First-principles data

Si₂GeO₆ in C2; SevenNet-0 (machine-learned potential); enthalpy of mixing ΔH_mix from the P3121 end members SiO₂ and GeO₂: 12.71 meV per atom